[PET-OMat-S (machine-learned potential)] rhombohedral Co2RuSi2 (R3m, No. 160): second-order elastic constant C44 = 56.14 GPa, Poisson's ratio νH in the Hill approximation = 0.371, longitudinal wave speed cL in a polycrystal = 6.030 km s⁻¹, shear sound speed (polycrystalline) = 2.728 km s⁻¹, θD from elastic constants = 402.6 K
[PBEsol] LiCd2GaSe4 (I-4): a = 5.867 Å, lattice parameter c = 11.80 Å, density = 5.048 g/cm3, nearest-neighbor distance averaged over all atoms = 2.484 Å
[r²SCAN+rVV10] Pb2As2S3Po2 (P-3m1): enthalpy of formation = -0.31 eV/atom
[SevenNet-l3i5+D3(BJ) (machine-learned potential)] rhombohedral Sb8S9 (R-3m, No. 166): lowest zone-center optical phonon frequency (negative if imaginary) = 23.68 cm-1